{"compound": "polar orthorhombic (Pca21) Hf0.5Zr0.5O2 with N on 3.12% of the anion sites and F on 3.12% of the anion sites", "system": "stress-free, one quasi-random Hf16Zr16O60N2F2 cell", "method": "PBEsol", "remark": "not checked against measurements", "polycrystalline bulk modulus in the Hill approximation [GPa]": 217, "Hill average of the shear modulus, μ_H [GPa]": 107}
{"compound": "Mo(111) surface reaction step Al(CH3)2(s) + MoO2I2(s) → Al(CH3)2I(s) + MoO2I(s), with (s) denoting an adsorbed surface species", "method": "harmonic transition-state theory on r2SCAN+rVV10//rev-vdW-DF2", "remark": "the same calculation in rev-vdW-DF2 missed its lab check on barriers; a pose with a barely broken bond is lower; the barrier may be far too high, as the path may not begin at the reactant's lowest pose; the path's real top is probably higher; only an estimate, as no saddle converged", "base-10 logarithm of the per-site reverse rate constant in s⁻¹ at 300 °C and unit coverages": 1.0}
{"compound": "β-silicon nitride", "system": "C–C defect pair (C_Si–C_N), in its lowest form at each charge", "method": "HSE06", "remark": "not checked against measurements", "charge-state -3 relaxation volume, Fermi level pinned to the valence band edge [Å³]": 4.9, "Ω_rel for q = -3 with E_F at the conduction-band minimum [Å³]": -1.8, "rate of change of the formation energy with equibiaxial tensile strain in (001), charge -3, Fermi level at the top of the valence band [meV/%]": -70, "strain derivative of the defect formation energy for uniaxial stress along [100] (tensile strain positive), charge state -3, E_F at the VBM, minimum over defect orientations [meV/%]": -103, "max ∂E_form/∂ε for [100] uniaxial stress, tension positive, maximum taken over orientations, charge state q = -3, ε_F = VBM [meV/%]": 74}
{"compound": "rearranged form of bare monoclinic HfO2(001), then modified (O replaced by 2 Br: 0.9 per nm²)", "system": "recoil ejection of Br from the surface, kick along the outward normal to the Br atom, which has 1 Br-Hf bond to the surface and is outermost, 1.06 nm² cell at 0 K, one trajectory after a recoil of 6.005 eV", "method": "r2SCAN molecular dynamics", "remark": "the fragment may still share charge with the slab where its flight was stopped", "ΔE_pot(t = 138.26 fs) [eV]": 4.57}
{"compound": "interstitial sulfur in the subsurface region of stepped Ir(211)", "system": "1.4 S atoms/nm², most stable site up to 2.15 Å deep", "method": "BEEF-vdW on rescaled rev-vdW-DF2 geometries", "remark": "the same calculation in rev-vdW-DF2 missed its lab check on pure metals; a host atom moved far off its site", "absorption energy (S referenced to gas-phase H2S − H2, negative = exothermic) [eV]": 1.70, "relative energy vs. surface S [eV]": 3.99}
{"compound": "hydrogen-occupied oxygen vacancy (one H) in a-In-W-Zn-O, metal atomic ratio In:W:Zn = 3:1:2", "system": "charge +1, with H bonded to Zn at 1.68 Å, In at 1.89 Å, and 2.53 Å from the nearest O", "method": "r2SCAN", "remark": "a learned potential made the glass; this method's wavenumbers just missed their lab check", "ω_max of H (harmonic) [cm^-1]": 1591, "H Bader charge [e]": -0.45}
{"compound": "atomic C adsorbed on Al-terminated NiAl(100)", "method": "r2SCAN+rVV10//rev-vdW-DF2", "remark": "the same calculation in rev-vdW-DF2 missed its lab check", "reaction energy of formation from gaseous CH4 and gaseous H2 [eV]": 1.08}
{"compound": "the gas-phase ion-pair formation e⁻ + NiF(iPr-amd) → NiF⁻ + iPr-amd⁺ (rearranged) + e⁻", "system": "iPr-amd: N,N'-diisopropylacetamidinato", "method": "ωB97M-V//ωB97X-D3(BJ)", "remark": "not checked against measurements; a ground state's spin is unsure; an electronic state is unsure", "thermochemical threshold at 0 K [eV]": 7.92}